Computed values

| Compound | System | Method | Remark | Core-level Hf 4f7/2 binding-energy shift (relative to the substrate's own line) [eV] |
|---|---|---|---|---|
| amorphous HfO₂ surface with OH at an areal density of 6.7 nm⁻² | surface Hf atom (bonded to 7 O, and to O of the adsorbate; 3.3 Å below the adsorbate-free surface's top heavy atom) beside reacted MeSO3H (split into CH3O3S (on Hf) and H (on O)), coverage 0.84 per nm² | PBEsol ΔSCF on r2SCAN+rVV10 geometries | its lab check passed, but had no case like this; one small patch, and a learned potential made the glass; other products may be lower; less sure for a transition metal in a compound | 0.37 |